Computed values

H-precovered GaN(000-1), reaction site excepted, reaction C2H5* → C2H5(g) (desorption of a radical) at a surface N atom, 3/4 ML H, with an H-terminated N neighbour, 1.05 nm² supercell
functional: r²SCAN+rVV10
length of the N-C bond before it breaks: 1.49 Å